With LDA, we obtain for B2 RhAl in Pm-3m (+2% biaxial strain in the (110) plane) an electronic DOS in a window of about ±0.2 eV centered on the Fermi energy of 0.342 states/eV per atom and a mean Fermi velocity ⟨vF⟩ of 4.978 10⁵ m/s.
Calculations on Zr2CrAg in P4/mmm, #123 (+2% equibiaxial strain in (001), other strain components zero) with vdW-DF3-opt2 yield an electronic DOS in a window of about ±0.2 eV centered on the Fermi energy of 1.082 states/eV per atom and a mean Fermi velocity ⟨vF⟩ of 2.875 10⁵ m/s.
With LDA (VWN), we obtain for TaCuSi in P63/mmc, #194 an electronic DOS in a window of about ±0.2 eV centered on the Fermi energy of 0.305 states/eV per atom.
Calculations on Sn2C in Fm-3m, #225 with WC yield an electronic DOS in a window of about ±0.2 eV centered on the Fermi energy of 0.283 states/eV per atom and a mean Fermi velocity ⟨vF⟩ of 7.544 10⁵ m/s.